Calculated properties

| Compound | Symmetry | System | Method | Remark | Result |
|---|---|---|---|---|---|
| Pd2P | Fm-3m | (111) surface, 13.0 Å film | AM05 | - | work function Φ 4.28 eV |
| Li-Al-Pt-Pd compound Li2AlPt3Pd6 | C2/m | - | r²SCAN+SOC | - | mean atomic volume 14.4 Å³ per atom |
| Rb2NaMnF6 | I4/mmm | (100) surface, 11.7 Å film | HSE06 hybrid DFT | - | max. atomic spin moment m_s 3.467 Bohr magnetons |
| MnTe | I-4m2 | Se substituting for Te, 1 in 16 | vdW-DF-C09 | - | net spin magnetic moment per cell 0.000 Bohr magnetons; max. atomic spin moment m_s 4.139 Bohr magnetons |
| Ga5Al3P2As6 | Pm | V_Al[0] defect (site 1 of 3), 32-atom supercell, referenced to the pure elements | PET-OMat-S (machine-learned potential) | - | formation energy E_f 3.62 eV |
| YNi4P2 | P42/mnm | (001) surface, 5.3 Å film | r2SCAN meta-GGA | - | electronic density of states near the Fermi level (within about 0.2 eV) 0.861 states/eV per atom |
| calcium rhodium aluminum silicide (Ca2Rh4AlSi3) | C222 | Sb_Si defect (4-fold site), on 1 of 9 sublattice sites | HSE06 hybrid DFT | - | ΔE_sub 0.24 eV |
| vanadium monoxide (VO) | P4/nmm | (001) face, 13.4 Å thick layer | HSE06 hybrid DFT | doubtful: it includes the strain energy of another functional's geometry | surface energy γ -2.50 J/m² |
| titanium vanadium oxide (TiVO4) | C2/m | (001) face, 12.3 Å thick layer | r2SCAN meta-GGA | - | EA 5.83 eV |
| magnesium aluminate spinel | Fd-3m | Cu_Al defect, on 1 of 16 sublattice sites | GW (G₀W₀@r²SCAN) | - | calculated ε(lowest unoccupied) − ε(highest occupied) 4.163 eV |
| lead(IV) sulfide (PbS2) | Pnnm | - | HSE06 hybrid DFT | - | mean atomic volume 28.3 Å³ per atom |
| Cd2HgS2Se | Cmc21 | (100) face, 12.6 Å thick layer | Stillinger-Weber (force field) | - | surface energy γ 0.89 J/m² |